HSE06+D3(BJ) run on O DB (two Al backbonds) + H near the a-Al₂O₃/ML-MoS₂ interface, within non-crystalline Al₂O₃, 1.8 Å from interface no. 1 (remark: one site in one model; a lower structure may be missing; not checked against measurements) finished: binding energy (positive if bound) relative to interstitial H 6.5 Å into the amorphous Al2O3 (Fermi level at the VBM of monolayer MoS2) = 1.18 eV, binding energy (positive if bound) relative to interstitial H 6.5 Å into the amorphous Al2O3 (Fermi level at mid-gap of monolayer MoS2) = 1.23 eV, binding energy (positive if bound) relative to interstitial H 6.5 Å into the amorphous Al2O3 (Fermi level at the CBM of monolayer MoS2) = 1.23 eV